| crystal | space group | system | functional | ΔE_sub [eV] |
|---|---|---|---|---|
| AuBe5-type ZrNi5 | F-43m | Ti substituting for Zr, 1 in 4 | PET-OMat-S (machine-learned potential) | 0.66 |
| SnGeSi3 | R3m | Al substituting for Si (site 2 of 6), 1-in-18 replacement | r2SCAN meta-GGA | 0.20 |